{"formula": "Lu₅Si₃ contact to Si (100), with N segregation", "xc": "r2SCAN with HSE06 band edges", "remark": "this method failed its lab check", "Schottky barrier to the conduction band [eV]": 0.19, "Schottky barrier to the valence band [eV]": 0.93}